Calculated properties

Within r²SCAN, Ti5C2N3 (C2/m) ((001) in-plane biaxial strain of +0.5%) is found to have a distance from C to its farthest first-shell neighbor of 2.149 Å and an ε_zz (z normal to the (001) plane) of -0.238 %. the hafnium zirconium carbide Hf3Zr2C5 (C2/m) (-0.8% [001] uniaxial strain) was studied in GGA-PBE, where its distance from C to its farthest first-shell neighbor equals 2.346 Å and its average lateral strain equals 0.176 %. Ti4CN3 (C2/m) ((001) in-plane biaxial strain of +2.25%) was studied in r²SCAN, where its distance from C to its farthest first-shell neighbor equals 2.154 Å and its ε_zz (z normal to the (001) plane) equals -1.122 %. Within GGA-PBE, Ta3WC2N2 (Cm) ((100) in-plane biaxial strain of +2.4%) is found to have a distance from C to its farthest first-shell neighbor of 2.292 Å and an ε_zz (z normal to the (100) plane) of -0.723 %. Hf3Zr3SiC2N3 (Cm) ((001) in-plane biaxial strain of +0.8%) was studied in GGA-PBEsol, where its distance from C to its farthest first-shell neighbor equals 2.386 Å and its ε_zz (z normal to the (001) plane) equals -0.576 %. GeSi6C (Pm) ((010) in-plane biaxial strain of +2%) was studied in GGA-PBEsol, where its distance from C to its farthest first-shell neighbor equals 2.117 Å and its ε_zz (z normal to the (010) plane) equals -1.355 %. Within GGA-PBEsol, the zirconium tantalum carbide Zr2Ta3C5 (C2/m) ((001) in-plane biaxial strain of +1.5%) is found to have a distance from C to its farthest first-shell neighbor of 2.336 Å and an ε_zz (z normal to the (001) plane) of -0.759 %. Within GGA-PBEsol, Ta5TiC3Si3 (Cm) ((001) in-plane biaxial strain of -1.5%) is found to have a distance from C to its farthest first-shell neighbor of 2.384 Å and an ε_zz (z normal to the (001) plane) of 1.684 %. Ti2NbCN2 (Amm2) ((100) in-plane biaxial strain of -1%) was studied in r²SCAN, where its distance from C to its farthest first-shell neighbor equals 2.175 Å and its ε_zz (z normal to the (100) plane) equals 0.382 %. SiC (Amm2) (+1% biaxial strain in the (001) plane) was studied in GGA-PBEsol, where its distance from C to its farthest first-shell neighbor equals 1.899 Å and its ε_zz (z normal to the (001) plane) equals -0.635 %. Within r²SCAN, Zr2TiNbC2Si2 (Pmm2) (-0.8% biaxial strain in the (010) plane) is found to have a distance from C to its farthest first-shell neighbor of 2.407 Å and an ε_zz (z normal to the (010) plane) of 0.327 %. Within r2SCAN+rVV10, Si5C7 (Amm2) (external pressure of 1 GPa) is found to have a distance from C to its farthest first-shell neighbor of 1.734 Å and a volume change of -3.399 %.